Computed values

GaN (gallium(III) nitride), Hg on the Ga site, charge +1, spin 1, about Cs symmetry, nucleus: Ga with 4 N at 1.93 to 1.95 Å, 1.95 Å from the atom with the most spin, mean of 3 alike | r2SCAN on HSE06 geometries | e²qQ/h for ⁶⁹Ga: 12.0 MHz | Voronoi atomic spin population ρ: -0.004 electrons